r2SCAN meta-GGA run on monoclinic aluminum orthoniobate, +3% shear deformation between [100] and [010] (remark: doubtful) finished: conduction-band effective mass = 1.36 mₑ
PET-MAD-S 1.6 (machine-learned potential) run on Al4NP2As (space group Pmm2) (remark: without LO-TO splitting) finished: highest Γ-point phonon frequency = 635 cm^-1
PBEsol+DMFT run on Co3AgAl4 (space group P3m1) finished: maximum PM-phase persistent d-shell moment = 0.671 μ_B, instantaneous d-shell moment (maximum over sites) = 1.549 μ_B, quasiparticle mass enhancement = 1.945
r2SCAN+rVV10 run on PtAlNi (space group P3m1) finished: density of electronic states g(E) within roughly 0.2 eV on either side of the Fermi level = 0.718 states/eV per atom
GAM run on HfNi6Ge6 (space group P6/mmm), under biaxial strain of -0.75% in the (0001) plane finished: density of electronic states g(E) within roughly 0.4 eV on either side of the Fermi level = 0.592 states/eV per atom, energy relative to the unstrained structure = 1.918 meV atom⁻¹, average in-plane stress (σxx + σyy)/2 (tensile > 0) = -2.784 GPa
MACE-MPA-0 (machine-learned potential) run on ZnSiSbP (space group I2_12_12_1) finished: bulk modulus B = 65 GPa
r2SCAN+rVV10 run on Cu2SnGeO6 (space group Pmm2) finished: density of electronic states g(E) within roughly 0.2 eV on either side of the Fermi level = 0.453 states/eV per atom
DSH run on K6OSe2 (space group P-3m1), +4.5% shear deformation between [1-100] and [0001] finished: calculated VBM–CBM gap = 3.83 eV
GGA-PBEsol run on CuSnSb (space group P3m1) finished: cell volume per atom = 22.1 Å^3/atom
r2SCAN0 run on In3GaSe3S (space group Cm), under biaxial strain of -2% in the (100) plane finished: calculated VBM–CBM gap = 2.68 eV
TPSS run on Y4PSe2Te (space group P2/m) finished: density of electronic states g(E) within roughly 0.2 eV on either side of the Fermi level = 0.383 states/eV per atom
HSE06+D3(BJ) run on C4H4N6S2 (space group C2/c), at 8 GPa (remark: doubtful: the cell isn't fully relaxed) finished: conduction-band effective mass = 2.58 mₑ